Q: What does DD-r²SCANH with spin-orbit coupling give for RbSbTe2 (R-3m)?
A: The energy by which the lowest direct gap exceeds the band gap with the DD-r2SCANH functional is 0.42 eV.

Task: estimate the DD-r²SCANH with spin-orbit coupling result for KCu3Se2 (P-3m1).
Answer: energy by which the lowest direct gap exceeds the band gap with the DD-r2SCANH functional 0.32 eV

Q: What does DD-r²SCANH with spin-orbit coupling give for NaLiTe (Pnma)?
A: The energy by which the lowest direct gap exceeds the band gap with the DD-r2SCANH functional is 0.00 eV.

Task: estimate the DD-r²SCANH with spin-orbit coupling result for Li2Pd2PtO7 (C2/m).
Answer: energy by which the lowest direct gap exceeds the band gap with the DD-r2SCANH functional 0.14 eV